{"formula": "SrCu₂Sn₂", "sg": "P1̄", "xc": "PBEsol", "calculated band gap [eV]": 0.00}
{"formula": "SrPbHf₂O₆", "sg": "Amm2", "case": "Se on the O site (site 4 of 4), sublattice concentration 1/18", "xc": "HSE06", "remark": "doubtful", "substitution energy [eV]": 4.27}